DFT results

AlGaAs2 (100) (P-4m2) [zincblende (110)]/Ba3As14 (010) (P21/c) junction, fit 2 by r2SCAN+rVV10 with HSE06 band edges -> valence band offset E_v(film) − E_v(substrate) 0.701 eV, conduction band offset E_c(film) − E_c(substrate) 0.693 eV
Pnnm CaCl2(010) on F-43m GaAs(100) by r2SCAN+rVV10 with HSE06 band edges -> valence band offset E_v(film) − E_v(substrate) -3.66 eV, conduction band offset E_c(film) − E_c(substrate) 2.08 eV
calcium hydride chloride (001) (P4/nmm)/strontium titanate (100) (Pm-3m) junction by r2SCAN+rVV10 with HSE06 band edges -> valence band offset E_v(film) − E_v(substrate) -0.663 eV, conduction band offset E_c(film) − E_c(substrate) 0.923 eV
P41212 SiO2(101) on P-3m1 TiS2(0001) by r2SCAN+rVV10 with HSE06 band edges -> valence band offset E_v(film) − E_v(substrate) -3.96 eV, conduction band offset E_c(film) − E_c(substrate) 2.98 eV